Simulation summary

When a magnesium–manganese defect pair (Mg_Ga–Mn_Ga) in wurtzite GaN (charge +1, spin 1, about Cs symmetry, nucleus: Ga with 4 N at 1.92 to 2.04 Å, 3.2 Å from the atom with the most spin, mean of 2 alike) is calculated with hybrid DFT (HSE06) (remark: the isotropic part lacks core polarization), the ⁶⁹Ga principal hyperfine coupling constant (smallest in magnitude) is 24.2 MHz, the intermediate-magnitude principal value of the ⁶⁹Ga hyperfine tensor is 24.4 MHz and the ⁶⁹Ga A-tensor eigenvalue of largest magnitude is 29.8 MHz.

When a vacancy–hydrogen defect pair (v_Ga–H_i) in cubic GaP (charge 0, spin 1, about C3v symmetry, nucleus: Ga with 4 P at 2.36 Å, 4.6 Å from the atom with the most spin, mean of 3 alike) is calculated with hybrid DFT (HSE06) (remark: the isotropic part lacks core polarization), the ⁶⁹Ga principal hyperfine coupling constant (smallest in magnitude) is -5.10 MHz, the intermediate-magnitude principal value of the ⁶⁹Ga hyperfine tensor is -5.28 MHz and the ⁶⁹Ga A-tensor eigenvalue of largest magnitude is -5.60 MHz.

We ran hybrid DFT (HSE06) on a beryllium–zirconium defect pair (Be_Ga–Zr_Ga) in β-Ga2O3 [C2/m, no. 12] (charge +1, spin 1/2, on the Ga site with 4 O at a mean 1.84 Å and the Ga site with 6 O at a mean 2.00 Å, about C1 symmetry, nucleus: Ga with 4 O at 1.83 to 1.88 Å, 3.35 Å from the atom with the most spin) (remark: the isotropic part lacks core polarization) and found that its ⁶⁹Ga principal hyperfine coupling constant (smallest in magnitude) is -2.43 MHz, its intermediate-magnitude principal value of the ⁶⁹Ga hyperfine tensor is -3.57 MHz and its ⁶⁹Ga A-tensor eigenvalue of largest magnitude is -3.77 MHz.